DFT results

| Formula | Symmetry | Case | Method | Result |
|---|---|---|---|---|
| Tl2VCS | P-6m2 | (11-20) face, film thickness 6.9 Å | DFT-LDA | maximum local spin moment 1.208 μ_B |
| NaAlSi | P4/nmm | Ge-for-Al substitution (Ge_{Al}), sublattice concentration 1/8 | TPSS | density of states within about 0.4 eV of the Fermi energy 0.157 states/eV per atom |